Calculated properties

A film with its surfaces parallel to the (010) planes of WIrRh (thickness: approx. 9 Å, indexing: ordered cell, substitution: Co for outermost Ir) was studied in hybrid DFT (HSE06) (remark: doubtful), where its WF equals 4.57 eV.

Sn4Si4C5Ge3 (P1) was studied in DFT (r2SCAN) (remark: doubtful), where its mean density of states in a window of roughly ±0.4 eV centred on EF equals 0.092 states/eV per atom.

Within DFT (r2SCAN), a neutral Mn interstitial in Na2CdMnCl6 (R3) (30-atom cell) is found to have a net spin magnetic moment per cell of 20 μ_B and a highest spin moment of any atom of 4.526 μ_B.

Within MACE-MPA-0 (machine-learned potential), tetragonal Mg2La3In (P4/mmm) (remark: without LO-TO splitting) is found to have a highest phonon wavenumber at q = 0 (without LO–TO splitting) of 195 cm⁻¹.

A film with its surfaces parallel to the (100) planes of ScPd5Ag2 (~8 Å slab cut parallel to {110} of the tetragonal parent structure, with Au occupying the outermost Ag sites) was studied in DFT-PBEsol, where its WF equals 4.81 eV.

The (010) surface of PdCo3SiGe3 (Cm) (8.9 Å film) was studied in DFT (r2SCAN), where its WF equals 4.76 eV.

Au replacing Cd in rock-salt CdSe (site fraction 1/16) was studied in vdW-DF (remark: doubtful: it includes the strain energy of another functional's geometry), where its ΔE_sub equals 1.62 eV.

Within HSE06+D3(BJ), Br replacing Se (site 4 of 4) in monoclinic Pt5PdSe12 (C2/m) (site fraction 1/24) (remark: doubtful: it includes the strain energy of another functional's geometry) is found to have a ΔE_sub of 0.35 eV.

Within DFT-PBEsol, monoclinic ordered Zr0.5Ti0.5Sb (P2_1) is found to have a mean density of states in a window of roughly ±0.4 eV centred on EF of 0.554 states/eV per atom.

A 2D sheet of CdI2-type SiS2 (3-layer slab) was studied in HISS, where its calculated minimum direct energy gap equals 3.360 eV and its hole effective mass (harmonic mean over directions) equals 0.312 m_0.

S replacing Te in orthorhombic ordered CdSe0.75Te0.25 (Amm2) (site fraction 1/4) was studied in DFT (r2SCAN), where its calculated largest gap near EF equals 0.847 eV and its calculated energy gap between occupied and unoccupied states equals 0.847 eV.

Within WC, Si substituting for Ga (site 1 of 2) in Ga3AlAs4 (P-4m2) (16.7% Si) is found to have a calculated largest gap near EF of 0.542 eV and a calculated energy gap between occupied and unoccupied states of 0.000 eV. In experiments on Ga0.75Al0.25As (alloy, F-43m), the band gap is 1.81 eV (film, 300 K, direct, reflectivity).

The (010) face of orthorhombic CuPS (Pnma) (8.8 Å thick film) was studied in MS-PBEl, where its WF equals 5.00 eV.

IrNiCu4Ag (Cm) was studied in vdW-DF-C09, where its mean density of states in a window of roughly ±0.4 eV centred on EF equals 0.708 states/eV per atom.

Within PET-OMAD-S+D3(BJ) (machine-learned potential), monoclinic Zn5In2Te6Se2 (Cm) is found to have a vt (polycrystal) of 1.852 km/s and a Debye temperature from elastic constants of 204.0 K.

Within DFT-PBEsol, the (110) face of tetragonal Ti3VCo4 (P4/mmm) (4.1 Å thick film) is found to have a calculated band gap of 0.00 eV.